DFT results

According to r2SCAN, Ta at the Σ5 (001) twist grain boundary in bcc Mo (one solute atom per 0.99 nm²) (remark: not checked against measurements) has an E(solute at its most stable site on either fracture surface) − E(solute on a substitutional site in bulk Mo) of 0.11 eV.

At the r2SCAN level, Ru at the coincidence-site interface joining Mo(001) to TiN(001) (1 solute per 0.79 nm², 8:9 surface unit cell match, twist angle 45°, TiN strain -0.7% and -0.7%) (remark: not checked against measurements; an idealized interface, with no sites tried inside the TiN) shows a free-surface segregation energy of a solute from a substitutional site in bulk Mo to the TiN fracture surface (negative if bound) of 2.33 eV.